Computed values

| crystal | space group | system | method | remark | ΔE_f [eV] |
|---|---|---|---|---|---|
| LiMg2Ga | Fm-3m | neutral Li_{Ga} defect, 32-atom supercell, elemental reference states | LDA | - | 0.56 |
| PbSiC2 | P3m1 | neutral Pb vacancy (site 2 of 3), 36-atom cell, from the pure elements | GGA-PBE | doubtful: it includes the strain energy of another functional's geometry | 3.08 |
| half-Heusler ScPtSb | F-43m | neutral Pt vacancy, 24-atom cell, from the pure elements | rev-vdW-DF2 | doubtful: it includes the strain energy of another functional's geometry | 2.20 |
| AlScInN3 | P3m1 | neutral H_{i} defect, 24-atom supercell, elemental reference states | PET-OMat-S (machine-learned potential) | - | 1.57 |
| TiKRbCl6 | F-43m, No. 216 | neutral K antisite on the Rb site, 36-atom cell, from the pure elements | SevenNet-l3i5 (machine-learned potential) | - | 0.10 |
| BiTeCl | P63mc | neutral Bi_{i} defect, 24-atom supercell, -1% in-plane biaxial strain, (0001)-oriented in the ordered crystal's frame, pure-element reservoirs | PBE+D3(BJ) | - | 1.92 |
| KRbSn2O3 | R-3m | neutral V_{O} defect, 28-atom supercell, elemental reference states | GGA-PBE | doubtful: it includes the strain energy of another functional's geometry | 3.46 |
| ZrAl3 | C2/m | neutral V_{Zr} defect, Al-rich case, periodic cell with 32 atoms | PET-OMAD-S (machine-learned potential) | - | 0.71 |
| InP | - | neutral V_{In} defect, P-rich case, periodic cell with 32 atoms | r2SCAN+D4 | doubtful: it includes the strain energy of another functional's geometry | 4.21 |
| In2PSb | P3m1 | neutral V_{In} defect (next to 3 P and 1 Sb), 36-atom supercell, elemental reference states | GGA-PBE | - | 2.53 |
| PtPdSi | I-4m2 | neutral Pd_{Si} defect, 24-atom supercell, elemental reference states | GGA-PBE | doubtful: it includes the strain energy of another functional's geometry | 3.18 |
| CdZnTe2 | P1 | neutral V_{Te} defect (site 4 of 4), 32-atom supercell, elemental reference states | r²SCAN | - | 2.82 |
| Ag3Cu5O4 | Cm | neutral V_{O} defect (next to 4 Cu), 24-atom supercell, elemental reference states | LDA | doubtful: it includes the strain energy of another functional's geometry | 3.32 |
| LiPt | P-6m2 | neutral Pt vacancy, 36-atom cell, Pt-rich | GGA-PBE | - | 2.29 |
| InGaAl4P4As2 | C2 | neutral Ga_{i} defect, 48-atom supercell, elemental reference states | SevenNet-0+D3(BJ) (machine-learned potential) | - | 1.92 |
| W2Mo2S5Se3 | P3m1 | neutral V_{S} defect (site 5 of 5), 36-atom supercell, elemental reference states | GGA-PBE | doubtful: it includes the strain energy of another functional's geometry | 3.21 |